Relaxed structures from a DFT study of interstitial O at the C core of the basal 90° Shockley partial in SiC (P63mc)

They can include metastable forms and reference structures, such as a clean host or a free molecule. Learned potentials proposed many of the starting structures, and made any amorphous part.

The defect in the dipole's cell (C448OSi448, charge -2), relaxed in r2SCAN:
897
Lattice="19.5527 -20.1928 -1.5565 17.7566 20.1928 1.5522 0 0 12.3107" pbc="T T T"
Si 8.898 -2.375 -0.062
C 17.574 -17.968 -0.009
Si 19.367 -17.345 -0.003
C 19.452 -15.451 -0.006
Si 15.939 -14.798 -0.008
Si 21.243 -14.827 -0.007
C 15.971 -12.908 -0.009
C 21.283 -12.922 -0.01
Si 14.207 -12.276 -0.009
Si 19.513 -12.291 -0.01
Si 24.855 -12.315 -0.018
C 14.207 -10.406 -0.01
C 19.523 -10.399 -0.011
C 24.868 -10.4 -0.014
Si 12.431 -9.79 -0.008
Si 17.744 -9.768 -0.011
Si 23.087 -9.759 -0.012
Si 28.435 -9.767 -0.016
C 12.417 -7.922 -0.01
C 17.725 -7.877 -0.012
C 23.079 -7.847 -0.011
C 28.444 -7.835 -0.009
Si 8.887 -7.334 -0.024
Si 14.174 -7.285 -0.009
Si 19.493 -7.244 -0.012
Si 24.861 -7.202 -0.01
Si 30.237 -7.211 -0.016
C 8.889 -5.488 -0.039
C 14.14 -5.416 -0.007
C 19.443 -5.354 -0.013
C 24.833 -5.289 -0.006
C 30.262 -5.292 -0.019
Si 5.423 -4.799 -0.006
Si 10.635 -4.843 -0.023
Si 15.877 -4.75 -0.012
Si 21.205 -4.709 -0.014
Si 32.083 -4.694 -0.009
Si 26.621 -4.622 0.03
C 10.623 -2.986 -0.026
C 5.502 -2.914 0.005
C 15.783 -2.861 -0.009
C 21.093 -2.814 -0.018
C 32.162 -2.787 -0.013
Si 13.985 -2.257 -0.019
Si 3.802 -2.236 0.026
Si 19.27 -2.2 -0.015
Si 24.645 -2.118 0.008
Si 30.375 -2.111 -0.027
C 13.747 -0.374 -0.02
C 19.062 -0.315 -0.015
C 36.003 -0.307 0.002
C 26.567 -2.687 0.09
O 8.834 -0.724 0.133
C 4.055 -0.346 0.082
Si 5.963 0.232 0.121
Si 27.171 0.536 0.37
Si 9.308 0.153 1.428
Si 25.081 0.533 1.399
C 8.944 2.055 1.443
C 20.223 -17.982 1.538
C 22.116 -15.466 1.534
C 16.805 -15.435 1.531
Si 23.919 -14.853 1.525
Si 18.584 -14.811 1.531
C 13.326 -12.886 1.531
C 18.623 -12.915 1.529
C 23.953 -12.939 1.523
Si 16.858 -12.284 1.529
Si 22.18 -12.298 1.527
C 11.55 -10.413 1.53
C 16.862 -10.402 1.527
C 22.193 -10.396 1.527
C 27.542 -10.411 1.523
Si 9.774 -9.801 1.53
Si 15.086 -9.778 1.529
Si 20.411 -9.765 1.528
Si 25.763 -9.759 1.525
C 9.766 -7.939 1.523
C 15.069 -7.899 1.527
C 20.396 -7.865 1.527
C 25.765 -7.834 1.528
Si 11.528 -7.311 1.526
Si 16.827 -7.258 1.527
Si 22.17 -7.229 1.527
Si 27.552 -7.192 1.534
C 6.251 -5.465 1.537
C 11.505 -5.448 1.525
C 16.78 -5.375 1.526
C 22.124 -5.334 1.527
C 27.559 -5.271 1.546
Si 8.026 -4.89 1.501
Si 13.24 -4.781 1.523
Si 18.53 -4.728 1.525
Si 23.896 -4.679 1.53
Si 29.386 -4.66 1.533
C 8.053 -3.068 1.459
C 13.161 -2.893 1.526
C 18.42 -2.836 1.524
C 23.781 -2.784 1.532
C 29.455 -2.762 1.535
Si 11.378 -2.296 1.516
Si 16.611 -2.219 1.526
Si 21.943 -2.177 1.526
Si 33.117 -2.177 1.531
C 16.385 -0.335 1.532
C 21.699 -0.295 1.522
C 33.354 -0.284 1.504
Si 14.544 0.275 1.536
Si 19.897 0.326 1.526
Si 35.155 0.333 1.529
Si 29.924 0.392 1.526
C 14.374 2.171 1.526
C 19.729 2.218 1.53
C 24.913 2.385 1.548
Si 10.739 2.727 1.5
Si 16.145 2.812 1.527
Si 21.47 2.864 1.533
Si 31.857 2.891 1.547
C 10.68 4.642 1.523
C 5.246 4.694 1.542
C 16.066 4.706 1.533
C 21.398 4.748 1.542
C 31.92 4.777 1.546
Si 7.058 5.298 1.513
Si 12.462 5.298 1.528
Si 17.835 5.35 1.536
C 7.077 7.227 1.529
C 12.442 7.217 1.535
C 17.799 7.247 1.541
C 23.121 7.282 1.549
C 28.427 7.32 1.546
Si 10.654 7.843 1.534
Si 16.012 7.863 1.539
Si 21.344 7.888 1.545
C 10.659 9.767 1.541
C 16.009 9.76 1.544
C 21.332 9.764 1.546
C 26.646 9.777 1.545
Si 14.231 10.396 1.543
Si 19.562 10.396 1.546
Si 24.871 10.391 1.546
C 14.254 12.304 1.548
C 24.87 12.255 1.547
Si 16.044 12.926 1.55
C 2.888 -2.872 1.557
Si 6.372 -2.362 1.571
Si 27.663 -2.096 1.607
C 11.11 -0.411 1.56
C 1.337 -0.319 1.558
Si 3.153 0.297 1.576
C 3.346 2.192 1.56
C 30.082 2.285 1.56
Si 5.18 2.786 1.554
Si 26.663 2.99 1.601
C 26.666 4.845 1.575
Si 23.148 5.404 1.55
Si 28.426 5.458 1.55
Si 26.652 7.919 1.552
C 19.576 12.286 1.55
Si 21.355 12.904 1.551
C 16.097 14.82 1.555
C 21.396 14.783 1.556
Si 17.896 15.447 1.558
C 18.002 17.343 1.566
Si 16.257 17.991 1.559
C 28.155 -0.242 1.738
C 6.721 -0.529 1.825
C 8.229 -0.549 2.672
Si 8.791 -2.373 2.987
Si 24.687 -2.122 3.04
C 30.817 -0.252 3.017
C 24.416 -0.239 2.996
Si 22.559 0.358 3.04
Si 7.927 2.704 2.994
C 7.949 4.635 3.033
C 17.569 -17.968 3.07
Si 19.364 -17.345 3.075
C 19.45 -15.45 3.071
Si 15.95 -14.784 3.07
Si 21.241 -14.826 3.071
C 15.977 -12.901 3.069
C 21.282 -12.922 3.067
Si 14.209 -12.278 3.07
Si 19.512 -12.291 3.068
Si 24.856 -12.315 3.06
C 14.207 -10.408 3.068
C 19.522 -10.399 3.067
C 24.869 -10.4 3.064
Si 12.432 -9.792 3.066
Si 17.744 -9.769 3.067
Si 23.087 -9.759 3.066
Si 28.435 -9.765 3.064
C 12.419 -7.925 3.06
C 17.725 -7.879 3.065
C 23.08 -7.848 3.066
C 28.444 -7.834 3.074
Si 8.887 -7.339 3.066
Si 14.175 -7.282 3.061
Si 19.492 -7.244 3.065
Si 24.862 -7.203 3.067
Si 30.237 -7.211 3.076
C 8.882 -5.49 3.056
C 14.137 -5.409 3.057
C 19.442 -5.356 3.064
C 24.836 -5.292 3.067
C 30.264 -5.293 3.085
Si 5.412 -4.818 3.089
Si 10.618 -4.827 3.057
Si 15.876 -4.748 3.062
Si 21.204 -4.711 3.064
Si 32.09 -4.701 3.077
Si 26.625 -4.624 3.075
C 5.485 -2.944 3.111
C 10.572 -2.94 3.059
C 15.775 -2.857 3.062
C 21.088 -2.818 3.063
C 32.181 -2.806 3.082
C 26.575 -2.691 3.077
Si 13.976 -2.25 3.066
Si 3.781 -2.25 3.103
Si 19.269 -2.201 3.061
Si 30.413 -2.115 3.072
C 3.949 -0.351 3.128
C 13.697 -0.369 3.104
C 19.052 -0.317 3.055
C 35.989 -0.305 3.078
Si 0.493 0.318 3.097
Si 17.245 0.307 3.058
Si 32.56 0.357 3.055
C 6.052 2.13 3.086
C 11.657 2.117 3.073
C 17.073 2.201 3.062
C 22.358 2.245 3.074
C 32.707 2.252 3.08
C 27.527 2.375 3.148
Si 2.483 2.828 3.099
Si 13.447 2.772 3.07
Si 18.824 2.84 3.066
Si 24.072 2.929 3.098
Si 34.483 2.868 3.081
Si 29.276 2.997 3.095
C 13.376 4.675 3.07
C 18.743 4.728 3.074
C 24.033 4.8 3.1
C 29.3 4.848 3.085
Si 9.756 5.264 3.061
Si 15.154 5.327 3.073
Si 20.501 5.372 3.079
Si 25.784 5.446 3.108
Si 31.07 5.435 3.085
C 9.758 7.201 3.072
C 15.123 7.234 3.078
C 20.466 7.261 3.083
C 25.772 7.31 3.095
Si 7.979 7.856 3.07
Si 13.332 7.851 3.077
Si 18.685 7.876 3.08
Si 23.996 7.906 3.089
Si 29.311 7.919 3.086
C 13.333 9.762 3.081
C 18.675 9.763 3.083
C 23.986 9.77 3.086
Si 11.555 10.412 3.08
Si 16.901 10.395 3.083
Si 22.214 10.391 3.086
C 11.57 12.339 3.085
C 16.921 12.294 3.088
C 22.217 12.267 3.09
Si 13.369 12.946 3.085
Si 18.704 12.917 3.09
Si 23.991 12.869 3.086
C 13.412 14.847 3.088
C 18.756 14.805 3.096
Si 20.546 15.429 3.097
Si 15.224 15.463 3.092
C 15.325 17.361 3.095
Si 18.914 17.977 3.105
Si 5.746 0.234 3.187
Si 11.811 0.214 3.152
Si 27.875 0.563 3.443
Si 8.291 0.203 4.399
Si 29.968 0.538 4.474
C 8.779 2.079 4.527
C 20.221 -17.981 4.614
Si 22.032 -17.362 4.619
C 22.115 -15.464 4.609
C 16.803 -15.438 4.61
Si 18.584 -14.813 4.611
Si 23.918 -14.849 4.602
C 13.323 -12.893 4.609
C 18.624 -12.916 4.608
C 23.952 -12.936 4.599
Si 16.858 -12.284 4.609
Si 22.179 -12.298 4.605
C 11.552 -10.414 4.606
C 16.862 -10.402 4.607
C 22.192 -10.396 4.605
C 27.54 -10.411 4.6
Si 9.775 -9.805 4.609
Si 15.086 -9.777 4.605
Si 20.411 -9.764 4.605
Si 25.763 -9.758 4.603
C 9.769 -7.946 4.603
C 15.067 -7.896 4.601
C 20.397 -7.863 4.604
C 25.763 -7.832 4.607
Si 11.532 -7.322 4.595
Si 16.827 -7.258 4.602
Si 22.173 -7.226 4.605
Si 27.547 -7.183 4.613
C 6.259 -5.467 4.619
C 11.515 -5.464 4.583
C 16.78 -5.376 4.6
C 22.131 -5.328 4.603
C 27.537 -5.247 4.625
Si 8.025 -4.864 4.597
Si 13.251 -4.798 4.598
Si 18.531 -4.729 4.601
Si 23.907 -4.672 4.603
Si 29.341 -4.609 4.61
C 8.052 -3.013 4.566
C 2.882 -2.87 4.64
C 13.189 -2.921 4.597
C 18.422 -2.837 4.599
C 23.816 -2.769 4.594
C 29.338 -2.634 4.607
Si 11.413 -2.364 4.62
Si 16.618 -2.22 4.598
Si 21.956 -2.175 4.594
Si 33.127 -2.178 4.613
C 1.331 -0.319 4.644
C 16.419 -0.334 4.595
C 21.703 -0.295 4.568
C 33.355 -0.286 4.61
Si 14.602 0.281 4.603
Si 19.9 0.325 4.583
Si 35.154 0.333 4.622
Si 25.121 0.385 4.596
C 3.353 2.19 4.642
C 14.404 2.177 4.598
C 19.725 2.218 4.603
C 24.959 2.283 4.63
C 30.14 2.388 4.623
Si 10.677 2.67 4.597
Si 5.193 2.787 4.64
Si 16.163 2.819 4.602
Si 21.464 2.864 4.609
Si 31.891 2.934 4.621
C 10.652 4.614 4.605
C 5.249 4.694 4.62
C 16.075 4.711 4.609
C 21.396 4.75 4.618
C 31.94 4.805 4.622
Si 7.062 5.29 4.594
Si 12.45 5.286 4.608
Si 17.841 5.353 4.614
Si 23.142 5.417 4.627
Si 28.426 5.447 4.633
C 7.079 7.222 4.605
C 12.436 7.211 4.614
C 17.802 7.249 4.619
C 23.117 7.29 4.627
C 28.427 7.313 4.626
Si 10.652 7.847 4.611
Si 16.015 7.865 4.617
Si 21.342 7.89 4.623
Si 26.653 7.917 4.631
C 10.659 9.769 4.617
C 16.009 9.762 4.621
C 21.33 9.765 4.625
C 26.647 9.775 4.624
Si 14.232 10.399 4.62
Si 19.56 10.395 4.624
Si 24.871 10.387 4.625
C 14.253 12.308 4.624
C 19.573 12.284 4.629
C 24.869 12.252 4.625
Si 16.044 12.927 4.627
Si 21.35 12.898 4.63
C 16.096 14.821 4.631
C 21.388 14.775 4.637
Si 17.895 15.448 4.635
C 18 17.345 4.641
Si 16.252 17.991 4.636
Si 6.369 -2.3 4.655
Si 27.383 -2.067 4.673
C 6.535 -0.399 4.747
Si 3.145 0.296 4.674
Si 26.669 2.972 4.675
C 26.663 4.832 4.65
C 11.022 -0.532 4.788
C 26.896 -0.235 4.798
C 9.495 -0.554 5.534
Si 8.987 -2.372 6.037
C 17.574 -17.968 6.147
Si 15.94 -14.798 6.148
C 15.972 -12.909 6.146
C 21.284 -12.923 6.146
Si 14.208 -12.278 6.146
Si 19.514 -12.291 6.146
Si 24.854 -12.313 6.138
C 14.209 -10.409 6.144
C 19.523 -10.399 6.144
C 24.867 -10.399 6.142
Si 12.433 -9.794 6.143
Si 17.745 -9.768 6.144
Si 23.086 -9.759 6.144
Si 28.435 -9.766 6.14
C 12.42 -7.929 6.136
C 17.725 -7.878 6.141
C 23.079 -7.847 6.144
C 28.444 -7.834 6.147
Si 8.887 -7.337 6.144
Si 14.175 -7.286 6.14
Si 19.493 -7.244 6.142
Si 24.861 -7.202 6.146
Si 30.237 -7.21 6.139
C 8.895 -5.492 6.129
C 14.142 -5.414 6.137
C 19.444 -5.355 6.14
C 24.833 -5.289 6.15
C 30.262 -5.292 6.136
Si 10.654 -4.887 6.142
Si 15.881 -4.751 6.139
Si 21.206 -4.709 6.141
Si 32.083 -4.694 6.147
C 10.671 -3.064 6.139
C 15.793 -2.863 6.136
C 21.096 -2.814 6.135
C 32.162 -2.787 6.143
Si 14.003 -2.257 6.138
Si 19.275 -2.201 6.136
Si 30.376 -2.111 6.129
C 13.813 -0.371 6.138
C 19.076 -0.316 6.131
C 24.237 -0.264 6.099
C 30.639 -0.219 6.081
Si 17.262 0.307 6.135
Si 22.492 0.348 6.121
Si 32.494 0.368 6.128
C 11.7 2.115 6.121
C 17.078 2.202 6.142
C 22.348 2.244 6.145
Si 7.952 2.722 6.112
Si 13.469 2.784 6.133
Si 18.828 2.838 6.146
C 7.953 4.651 6.132
C 13.386 4.685 6.144
Si 9.759 5.276 6.144
Si 15.161 5.333 6.148
C 9.759 7.21 6.149
Si 7.979 7.858 6.147
Si 19.368 -17.346 6.154
C 19.453 -15.452 6.15
Si 21.244 -14.827 6.15
Si 5.418 -4.806 6.159
Si 26.621 -4.622 6.185
C 5.487 -2.935 6.172
C 26.567 -2.687 6.246
Si 3.789 -2.24 6.186
Si 24.645 -2.118 6.164
C 3.984 -0.344 6.226
C 35.998 -0.307 6.156
Si 12.004 0.21 6.17
Si 0.487 0.319 6.176
C 6.077 2.154 6.191
C 32.696 2.253 6.159
C 27.515 2.352 6.227
Si 24.066 2.933 6.152
Si 29.268 2.945 6.177
Si 34.48 2.864 6.163
C 18.745 4.728 6.153
C 24.029 4.801 6.159
C 29.293 4.817 6.171
Si 20.503 5.372 6.158
Si 25.783 5.443 6.182
Si 31.064 5.423 6.162
C 15.127 7.237 6.154
C 20.467 7.261 6.162
C 25.771 7.309 6.171
Si 13.336 7.854 6.151
Si 18.685 7.876 6.159
Si 23.996 7.905 6.167
Si 29.311 7.92 6.162
C 13.336 9.762 6.156
C 18.675 9.763 6.163
C 23.987 9.769 6.165
Si 11.557 10.409 6.158
Si 16.901 10.396 6.162
Si 22.214 10.392 6.165
C 11.576 12.329 6.163
C 16.92 12.294 6.166
C 22.22 12.268 6.168
Si 13.371 12.944 6.166
Si 18.703 12.917 6.169
Si 23.996 12.869 6.167
C 13.418 14.844 6.17
C 18.753 14.805 6.174
Si 20.543 15.429 6.179
Si 15.227 15.462 6.171
C 15.332 17.36 6.175
Si 18.909 17.977 6.186
Si 5.829 0.253 6.291
Si 27.17 0.535 6.525
Si 9.413 0.204 7.396
C 8.138 -2.938 7.619
Si 25.08 0.533 7.556
C 8.996 2.132 7.573
C 20.224 -17.982 7.697
C 22.117 -15.467 7.691
C 16.805 -15.436 7.686
Si 23.922 -14.854 7.684
Si 18.585 -14.812 7.687
C 13.327 -12.886 7.686
C 18.624 -12.915 7.685
C 23.954 -12.939 7.681
Si 16.858 -12.284 7.684
Si 22.181 -12.299 7.684
C 11.552 -10.413 7.686
C 16.863 -10.403 7.682
C 22.193 -10.396 7.683
C 27.541 -10.41 7.679
Si 9.774 -9.803 7.688
Si 15.087 -9.78 7.683
Si 20.411 -9.765 7.683
Si 25.763 -9.759 7.681
C 9.769 -7.943 7.682
C 15.069 -7.901 7.679
C 20.395 -7.865 7.682
C 25.765 -7.834 7.684
Si 11.538 -7.333 7.681
Si 16.827 -7.26 7.68
Si 22.17 -7.229 7.683
Si 27.551 -7.192 7.69
C 11.528 -5.493 7.675
C 6.28 -5.433 7.693
C 16.783 -5.378 7.678
C 22.124 -5.334 7.682
C 27.559 -5.271 7.702
Si 8.063 -4.796 7.66
Si 13.251 -4.795 7.678
Si 18.533 -4.73 7.679
Si 23.895 -4.679 7.686
Si 29.386 -4.66 7.689
C 2.883 -2.872 7.715
C 13.204 -2.911 7.672
C 18.43 -2.838 7.675
C 23.781 -2.784 7.687
C 29.455 -2.762 7.69
Si 6.404 -2.339 7.709
Si 11.423 -2.341 7.679
Si 16.627 -2.221 7.676
Si 21.943 -2.178 7.681
Si 33.117 -2.177 7.687
C 11.205 -0.45 7.673
C 1.319 -0.319 7.718
C 16.438 -0.335 7.673
C 21.699 -0.295 7.677
C 33.354 -0.284 7.66
Si 3.126 0.299 7.738
Si 14.623 0.275 7.682
Si 19.898 0.325 7.682
Si 35.156 0.332 7.686
Si 29.925 0.392 7.681
C 3.34 2.194 7.716
C 14.398 2.174 7.677
C 19.728 2.218 7.686
C 30.082 2.285 7.716
C 24.912 2.384 7.704
Si 5.175 2.8 7.71
Si 10.766 2.757 7.657
Si 16.158 2.817 7.682
Si 21.469 2.863 7.689
Si 31.857 2.891 7.702
C 5.243 4.705 7.696
C 10.699 4.67 7.677
C 16.074 4.711 7.687
C 21.399 4.748 7.698
C 26.666 4.845 7.73
C 31.921 4.776 7.701
Si 7.057 5.305 7.671
Si 12.473 5.314 7.685
Si 17.84 5.352 7.692
Si 23.148 5.404 7.706
Si 28.426 5.458 7.706
C 7.077 7.232 7.684
C 12.449 7.228 7.691
C 17.802 7.249 7.697
C 23.121 7.282 7.706
C 28.427 7.32 7.701
Si 10.657 7.848 7.69
Si 16.015 7.865 7.695
Si 21.344 7.889 7.702
Si 26.652 7.918 7.708
C 10.66 9.77 7.696
C 16.009 9.762 7.7
C 21.333 9.766 7.704
C 26.646 9.775 7.702
Si 14.231 10.397 7.699
Si 19.562 10.396 7.703
Si 24.871 10.39 7.705
C 14.253 12.305 7.704
C 19.575 12.285 7.707
C 24.871 12.254 7.704
Si 16.043 12.926 7.706
Si 21.354 12.902 7.708
C 16.096 14.82 7.711
C 21.392 14.778 7.714
Si 17.894 15.447 7.714
C 17.999 17.343 7.722
Si 16.254 17.991 7.715
Si 27.663 -2.096 7.762
C 6.586 -0.485 7.837
Si 26.662 2.99 7.757
C 28.155 -0.242 7.893
C 8.01 -0.373 8.44
Si 7.944 2.703 9.139
C 17.57 -17.967 9.227
Si 19.364 -17.344 9.232
C 19.45 -15.45 9.228
Si 15.95 -14.784 9.226
Si 21.242 -14.826 9.227
C 15.978 -12.901 9.225
C 21.282 -12.922 9.223
Si 14.209 -12.278 9.226
Si 19.513 -12.291 9.224
Si 24.858 -12.318 9.216
C 14.209 -10.409 9.224
C 19.522 -10.399 9.223
C 24.869 -10.401 9.22
Si 12.434 -9.794 9.225
Si 17.743 -9.77 9.222
Si 23.087 -9.76 9.221
Si 28.435 -9.766 9.22
C 12.423 -7.931 9.223
C 17.724 -7.879 9.221
C 23.08 -7.848 9.222
C 28.444 -7.834 9.229
Si 8.887 -7.319 9.216
Si 14.177 -7.289 9.217
Si 19.491 -7.245 9.221
Si 24.861 -7.203 9.223
Si 30.237 -7.211 9.232
C 8.893 -5.469 9.202
C 14.147 -5.421 9.212
C 19.441 -5.356 9.22
C 24.835 -5.292 9.222
C 30.264 -5.293 9.241
Si 5.425 -4.798 9.238
Si 10.647 -4.846 9.201
Si 15.882 -4.752 9.217
Si 21.203 -4.711 9.221
Si 32.089 -4.701 9.233
Si 26.624 -4.624 9.23
C 10.665 -3.032 9.192
C 15.798 -2.864 9.214
C 21.088 -2.819 9.219
C 32.181 -2.806 9.238
C 26.575 -2.691 9.233
Si 14.006 -2.255 9.215
Si 19.269 -2.203 9.219
Si 9.001 -2.076 9.236
Si 24.686 -2.122 9.196
Si 30.413 -2.115 9.228
C 13.804 -0.372 9.206
C 19.056 -0.319 9.216
C 30.817 -0.252 9.172
C 35.99 -0.305 9.239
C 24.414 -0.24 9.152
Si 11.933 0.195 9.225
Si 17.253 0.304 9.22
Si 22.556 0.358 9.198
Si 32.561 0.357 9.211
C 6.054 2.144 9.228
C 11.677 2.108 9.21
C 17.074 2.199 9.222
C 22.357 2.244 9.231
C 32.708 2.252 9.235
Si 13.454 2.771 9.221
Si 18.824 2.839 9.224
Si 34.484 2.867 9.237
Si 29.276 2.997 9.25
C 7.955 4.645 9.184
C 13.384 4.678 9.222
C 18.744 4.728 9.23
C 29.3 4.848 9.24
Si 9.761 5.272 9.213
Si 15.158 5.329 9.228
Si 20.501 5.372 9.235
Si 31.07 5.434 9.24
C 9.76 7.208 9.226
C 15.126 7.236 9.233
C 20.466 7.261 9.239
Si 7.98 7.856 9.226
Si 13.335 7.855 9.233
Si 18.685 7.876 9.237
Si 23.996 7.907 9.245
Si 29.311 7.919 9.241
C 13.334 9.764 9.238
C 18.675 9.763 9.24
C 23.987 9.771 9.243
Si 11.555 10.413 9.236
Si 16.901 10.396 9.24
Si 22.218 10.398 9.243
C 11.57 12.34 9.241
C 16.921 12.294 9.244
C 22.228 12.278 9.245
Si 13.369 12.946 9.241
Si 18.705 12.918 9.246
Si 24.006 12.892 9.244
C 13.412 14.848 9.244
Si 15.224 15.463 9.249
C 5.504 -2.928 9.25
Si 3.794 -2.243 9.253
C 3.935 -0.347 9.282
Si 5.736 0.245 9.302
Si 0.495 0.317 9.261
C 27.526 2.375 9.303
Si 2.485 2.826 9.259
Si 24.071 2.929 9.254
C 24.032 4.799 9.256
Si 25.783 5.445 9.264
C 25.772 7.31 9.251
C 18.755 14.806 9.252
Si 20.545 15.43 9.255
C 15.325 17.362 9.251
Si 18.91 17.977 9.263
Si 27.876 0.563 9.598
C 9.862 -0.625 10.111
Si 8.356 0.248 10.218
Si 29.968 0.538 10.629
Si 8.04 -4.812 10.729
C 8.084 -2.956 10.712
Si 11.461 -2.388 10.731
C 11.221 -0.566 10.732
C 21.699 -0.295 10.728
Si 19.895 0.324 10.746
C 8.784 2.097 10.69
Si 10.671 2.656 10.726
Si 7.069 5.282 10.748
C 20.224 -17.98 10.77
Si 22.036 -17.363 10.774
C 22.116 -15.465 10.765
C 16.803 -15.437 10.765
Si 23.921 -14.855 10.758
Si 18.584 -14.812 10.766
C 13.323 -12.892 10.765
C 18.623 -12.916 10.764
C 23.953 -12.94 10.756
Si 16.858 -12.284 10.764
Si 22.18 -12.299 10.76
C 11.551 -10.412 10.764
C 16.862 -10.402 10.763
C 22.193 -10.397 10.76
C 27.541 -10.414 10.755
Si 9.775 -9.801 10.762
Si 15.086 -9.777 10.762
Si 20.412 -9.764 10.761
Si 25.764 -9.759 10.759
C 9.769 -7.942 10.753
C 15.067 -7.897 10.761
C 20.397 -7.863 10.76
C 25.764 -7.833 10.762
Si 11.533 -7.317 10.758
Si 16.826 -7.259 10.76
Si 22.173 -7.226 10.76
Si 27.547 -7.183 10.768
C 11.52 -5.464 10.755
C 6.272 -5.448 10.769
C 16.779 -5.377 10.759
C 22.13 -5.328 10.76
C 27.537 -5.247 10.78
Si 13.264 -4.808 10.753
Si 18.53 -4.729 10.759
Si 23.907 -4.672 10.759
Si 29.341 -4.609 10.765
C 13.231 -2.95 10.755
C 2.892 -2.866 10.793
C 18.422 -2.838 10.759
C 23.815 -2.769 10.75
C 29.338 -2.634 10.762
Si 6.406 -2.27 10.771
Si 16.616 -2.222 10.759
Si 21.954 -2.175 10.752
Si 33.127 -2.178 10.769
Si 27.382 -2.067 10.828
C 6.601 -0.384 10.823
C 1.346 -0.319 10.81
C 16.415 -0.337 10.762
C 33.355 -0.285 10.767
Si 3.172 0.294 10.838
Si 14.591 0.274 10.755
Si 35.154 0.334 10.78
Si 25.121 0.385 10.752
C 3.36 2.188 10.801
C 14.397 2.172 10.757
C 19.723 2.217 10.762
C 24.959 2.283 10.785
C 30.14 2.388 10.779
Si 5.204 2.775 10.791
Si 16.156 2.814 10.761
Si 21.462 2.863 10.766
Si 31.89 2.934 10.776
Si 26.669 2.972 10.831
C 10.657 4.612 10.751
C 5.255 4.686 10.778
C 16.073 4.708 10.766
C 21.396 4.749 10.774
C 26.664 4.832 10.806
C 31.94 4.806 10.777
Si 12.449 5.283 10.759
Si 17.839 5.351 10.77
Si 23.141 5.417 10.782
Si 28.426 5.447 10.789
C 7.081 7.218 10.762
C 12.438 7.21 10.767
C 17.801 7.248 10.775
C 23.117 7.29 10.783
C 28.427 7.314 10.782
Si 10.653 7.846 10.766
Si 16.014 7.864 10.773
Si 21.342 7.893 10.779
Si 26.653 7.918 10.786
C 10.66 9.769 10.773
C 16.009 9.761 10.777
C 21.332 9.769 10.78
C 26.646 9.774 10.779
Si 14.232 10.399 10.776
Si 19.562 10.398 10.78
Si 24.873 10.394 10.78
C 14.253 12.308 10.78
C 19.577 12.287 10.784
C 24.873 12.26 10.78
Si 16.044 12.927 10.783
Si 21.356 12.906 10.785
C 16.096 14.821 10.787
C 21.397 14.783 10.79
Si 17.896 15.449 10.791
C 18 17.346 10.8
Si 16.252 17.991 10.794
C 26.896 -0.236 10.953
C 30.638 -0.219 12.236
C 24.237 -0.264 12.255
Si 11.901 0.195 12.278
Si 0.493 0.319 12.332
Si 17.24 0.305 12.302
Si 22.493 0.349 12.277
Si 32.493 0.368 12.283
C 11.665 2.107 12.271
C 17.07 2.199 12.302
C 22.348 2.244 12.301
C 32.695 2.254 12.314
Si 7.945 2.697 12.255
Si 13.445 2.771 12.284
Si 18.823 2.836 12.303
Si 24.066 2.933 12.307
Si 29.268 2.946 12.333
Si 34.479 2.865 12.318
C 7.957 4.636 12.293
C 13.377 4.675 12.298
C 18.743 4.726 12.309
C 24.03 4.802 12.314
C 29.294 4.817 12.326
Si 9.758 5.265 12.291
Si 15.153 5.326 12.303
Si 20.501 5.371 12.313
Si 25.783 5.444 12.338
Si 31.063 5.424 12.318
C 9.76 7.203 12.304
C 15.123 7.233 12.309
C 20.465 7.26 12.316
C 25.771 7.309 12.327
Si 13.333 7.849 12.307
Si 7.98 7.854 12.303
Si 18.684 7.876 12.315
Si 23.996 7.907 12.322
Si 29.311 7.921 12.319
C 13.335 9.759 12.313
C 18.675 9.763 12.317
C 23.987 9.771 12.319
Si 11.557 10.407 12.313
Si 16.901 10.396 12.317
Si 22.217 10.396 12.319
C 11.576 12.328 12.319
C 16.922 12.295 12.321
C 22.225 12.274 12.322
Si 13.371 12.943 12.321
Si 18.705 12.919 12.323
Si 24.002 12.884 12.32
C 13.418 14.844 12.326
C 18.757 14.807 12.328
Si 20.548 15.433 12.331
Si 15.227 15.462 12.327
C 15.332 17.36 12.332
Si 18.917 17.978 12.342
C 6.093 2.136 12.353
C 27.515 2.352 12.382
